Computed values

Calculations on Be on Si's site next to N on C's site in 4H-SiC in P63mc (4H polytype, charge 0, spin 1/2, on the hexagonal site of C and the hexagonal site of Si, about Cs symmetry, nucleus: C with 3 Si at 1.86 Å, with the most spin) with DD-PBE0 on HSE06 geometries yield an isotropic ¹³C hyperfine coupling a of 53.1 MHz, an axial ¹³C hyperfine coupling b (A∥ = a + 2b) of 44.2 MHz and a net spin on the atom (in its Voronoi cell) of 0.474 electrons. Calculations on a S substitutional in C (carbon) in No. 227 (charge -1, spin 1/2, about C2v symmetry, nucleus: C with 3 C at 1.52 to 1.53 Å and 1 S at 1.79 Å, 1.79 Å from the atom with the most spin, mean of 2 alike) with DD-PBE0 on HSE06 geometries (remark: probably depends on the cell's size) yield an isotropic ¹³C hyperfine coupling a of 158 MHz, an axial ¹³C hyperfine coupling b (A∥ = a + 2b) of 7.56 MHz and a net spin on the atom (in its Voronoi cell) of 0.085 electrons.